Calculated properties

[r²SCAN-D4//ωB97X-D3(BJ)] gas-phase dissociative electron attachment e⁻ + Ga(NHMe) → Ga + NHMe⁻ (remark: not checked against measurements): minimum energy thermochemically required for the reaction at 0 K = 2.96 eV
[RPBE//rev-vdW-DF2] Ti(CH2)(CH3)/C49-TiSi2(021) (Si-terminated, a < c < b) (remark: the same calculation in rev-vdW-DF2 missed its lab check): formation energy with Ti(s), CH4(g) and H2(g) as reference states = 0.95 eV
[optB88-vdW//rev-vdW-DF2] SiCl2F2* dissociation to SiCl2F* + F* on Si-terminated RhSi(011), a MnP-type structure indexed with b < a < c (remark: not checked against measurements): reaction energy at infinite separation of the adsorbed species = -1.06 eV
[DFT (r2SCAN)] In-Ga-Zn oxide (amorphous, 1:3:2 metal atomic ratio), O atom (bonded to 1 Ga and 2 Zn; to 2 Ga and 2 Zn without the defect; 2.68 Å from the defect) at interstitial H (charge -1; as H on metal; nearest metals Zn at 1.8 Å, In at 1.8 Å, Ga at 2.6 Å, Zn at 2.9 Å and Zn at 3.0 Å) (remark: such values missed their lab check; a learned potential made the glass; usually not the lowest form at this charge): NQCC C_Q for ¹⁷O = 3.94 MHz, quadrupole asymmetry parameter η = 0.68
[scalar-relativistic r²SCAN] neutral Be atom interacting with a neutral Sb atom in vacuum, lowest-energy state found, ratio of the interatomic potential to the unscreened nuclear repulsion (remark: not checked against measurements): V(r)/[Z₁Z₂e²/(4πε₀r)] at a separation of 1.5 Å = 0.00307, V(r)/[Z₁Z₂e²/(4πε₀r)] at a separation of 1.6 Å = 0.00188, V(r)/[Z₁Z₂e²/(4πε₀r)] at a separation of 1.8 Å = 0.000285, V(r)/[Z₁Z₂e²/(4πε₀r)] at a separation of 2 Å = -0.000495, V(r)/[Z₁Z₂e²/(4πε₀r)] at a separation of 2.2 Å = -0.000870
[transition-state theory on optB88-vdW//r²SCAN+rVV10] bare TiN(100), reaction Mo(cht)(CO)3 → Mo(cht)(CO)2* + CO* (Mo(cht)(CO)3 = tricarbonyl(cycloheptatriene)molybdenum) at a full inhibitor layer of acetic acid (bound by AcOH → C2H3O2* + ½ H2; 5.6 per nm²), less one molecule per cell,, 1.78 nm² cell, gas at 10 Pa (remark: not checked against measurements; a higher saddle may lie on the way; from a constrained structure, not a true saddle; its electronic state is in doubt; with estimated vibrations): Ea(from adsorbed state, 250 °C) in the Arrhenius rate law = 1.04 eV, log10 k_fwd (k_fwd in s⁻¹, adsorbed reactant) at 250 °C = 3.0, log10 of the reverse rate constant in s⁻¹ at 250 °C = 11.6, lg(rf / s⁻¹) per site, reverse reaction excluded, T = 250 °C = -0.7
[RPBE//rev-vdW-DF2] Mo(CH3)Cl3 adsorbed on the Mo (111) facet (remark: the same calculation in rev-vdW-DF2 missed its lab check; some starts fell apart, so it may be short-lived): formation energy (reference phases: Mo(s), CH4(g), HCl(g), H2(g)) = -3.61 eV
[DFT (r2SCAN)] InGaZnO4 (amorphous, quench rate = 270 K/ps), O atom (bonded to 1 In and 2 Ga; 4.00 Å from the defect) at an O vacancy (charge 0; the missing O was bonded to 1 In, 1 Ga and 2 Zn; nearest metals Ga at 1.7 Å, In at 1.8 Å, Zn at 2.5 Å, Zn at 2.6 Å and Ga at 3.4 Å) (remark: not checked against measurements; a learned potential made the glass; with the core hole its sign may differ): O 1s binding energy shift in the initial-state approximation, relative to the O mean in the pristine film = 0.70 eV, O 1s BE shift (initial state only, same atom, defective minus pristine) = 0.02 eV
[LAK on r²SCAN geometries] In-Ga-Zn oxide (amorphous, 2:2:1 metal atomic ratio), O atom (bonded to 2 In and 1 Zn at 1.91 to 2.07 Å), defect-free, melt-quenched sample 5 (remark: such values missed their lab check; a learned potential made the glass; the sign means little, as η is near 1): NQCC C_Q for ¹⁷O = 3.72 MHz
[optB88-vdW//rev-vdW-DF2] surface decomposition of SiF3N(CH3)2* to SiF2N(CH3)2* + F* on the Si termination of CoSi2(111) (remark: not checked against measurements): reaction energy at infinite separation of the adsorbed species = -0.60 eV
[binary-encounter-Bethe (BEB) theory on Hartree-Fock orbitals with an ωB97M-V threshold] gaseous ScCl2(NCO), name: dichloro(isocyanato)scandium (remark: not checked against measurements; Hartree-Fock's electronic state may differ from DFT's): maximum total EI cross section = 12.9 Å², electron energy at which the ionization cross section peaks = 80 eV
[rev-vdW-DF2] 4H-SiC(0001), with one OH on each top Si atom, band of the O-H stretch of hydrogen-bonded OH bonded to Si (3 modes per cell) at the reacting site before the step O-H* + SiMe3(NMe2) → O-SiMe3* + HNMe2, 1.0 nm² cell (remark: not checked against measurements; an idealized termination): IR band intensity per simulation cell (electric field along the surface normal) = 27 km/mol
[RPBE] Ag (#225), substitutional aluminum atom (AlAg) (remark: the same calculation in PBEsol missed its lab check): relaxation volume ΔV_rel = -3.8 Å^3, strain derivative of the formation energy under tensile biaxial strain in the (111) plane = 20 meV/%, strain derivative of the defect formation energy under uniaxial tension along [100] = 3 meV/%
[r²SCAN with semicore states] In-Zn-O in the amorphous phase (In:Zn at. ratio 1:1), Zn atom (bonded to 5 O at 1.94 to 2.35 Å), defect-free, melt-quenched sample 3 (remark: such values missed their lab check; a learned potential made the glass): C_Q (e²qQ/h) of ⁶⁷Zn = -21.3 MHz
[B3LYP-D4/C-PCM with no outer waters] [Mn(NH3)3(H2O)3]³⁺ in aqueous solution, six-coordinate octahedral, quintet spin state: bond distance d(O–H) for the H with the most positive atomic charge = 0.974 Å, zero-point energy = 501.6 kJ/mol, ligancy of Mn = 6
[r²SCAN+rVV10] Si(100)-(2×1), with one H on each dimer atom, gain peak (mostly the bend of CH bonded to two C and Hf; the higher in wavenumber of 2 such) in the infrared difference spectrum (after less before, reacting groups only, field normal to the surface, 20 cm-1 line width) of the step Si-H* + HfCp(NMe2)3 → Si-Hf(C5H5)(NMe2)2* + HNMe2, 1.2 nm² cell (remark: the product may have lower forms): harmonic frequency = 1463 1/cm